Within learned potential, on a structure that it relaxed and DFT didn't, the (111) Ru₃Ta surface [No. 221] is found to have a ML-potential ΔE_ads(CO) on the ML-relaxed, not DFT-relaxed, structure of -1.76 eV. Within learned potential, on a structure that it relaxed and DFT didn't, the (0001) AuDyGe surface [No. 186] is found to have a ML-potential ΔE_ads(CO) on the ML-relaxed, not DFT-relaxed, structure of -2.68 eV. Within learned potential, on a structure that it relaxed and DFT didn't, the (001) surface of Hf3Si2 [P4/mbm] is found to have a ML-potential ΔE_ads(CO) on the ML-relaxed, not DFT-relaxed, structure of -3.73 eV. Within learned potential, on a structure that it relaxed and DFT didn't, the (001) Hf₂In₃Mg₃ surface [No. 47] is found to have a ML-potential ΔE_ads(CO) on the ML-relaxed, not DFT-relaxed, structure of -2.56 eV. Within learned potential, on a structure that it relaxed and DFT didn't, the (110) surface of TmAuGa2 [Cmcm] (slab: large) is found to have a ML-potential ΔE_ads(CO) on the ML-relaxed, not DFT-relaxed, structure of -0.55 eV. the (103) N₂ScTi₂ surface [No. 71] was studied in learned potential, on a structure that it relaxed and DFT didn't, where its ML-potential ΔE_ads(CO) on the ML-relaxed, not DFT-relaxed, structure equals -2.72 eV. the (011̄5) I₃LiMn surface [No. 148] (slab: large) was studied in learned potential, on a structure that it relaxed and DFT didn't, where its ML-potential ΔE_ads(CO) on the ML-relaxed, not DFT-relaxed, structure equals -0.40 eV, its ML-potential ΔE_ads(H₂O) on the ML-relaxed, not DFT-relaxed, structure equals -0.88 eV and its ΔΔE_ads(CO − H₂O) (relaxed and evaluated with the same ML potential, not DFT-relaxed) equals 0.48 eV. Within learned potential, on a structure that it relaxed and DFT didn't, the (10-1) surface of Ba2Ag2Te3 [C2/m] (slab: large) is found to have a ML-potential ΔE_ads(CO) on the ML-relaxed, not DFT-relaxed, structure of -0.31 eV. The (0001) surface of Ti3GaC2 [P63/mmc] was studied in learned potential, on a structure that it relaxed and DFT didn't, where its ML-potential ΔE_ads(CO) on the ML-relaxed, not DFT-relaxed, structure equals -2.56 eV. the (201) C₄Ti₃V surface [No. 65] (slab: large) was studied in learned potential, on a structure that it relaxed and DFT didn't, where its ML-potential ΔE_ads(CO) on the ML-relaxed, not DFT-relaxed, structure equals -0.638 eV. the (112̄1) CuGeHf surface [No. 189] was studied in learned potential, on a structure that it relaxed and DFT didn't, where its ML-potential ΔE_ads(CO) on the ML-relaxed, not DFT-relaxed, structure equals -1.89 eV. Within learned potential, on a structure that it relaxed and DFT didn't, the (10-11) surface of Hf3Cu4Ge2 [P-62m] is found to have a ML-potential ΔE_ads(CO) on the ML-relaxed, not DFT-relaxed, structure of -2.10 eV. the (001) Ge₂LaNiRu surface [No. 119] was studied in learned potential, on a structure that it relaxed and DFT didn't, where its ML-potential ΔE_ads(CO) on the ML-relaxed, not DFT-relaxed, structure equals -0.55 eV.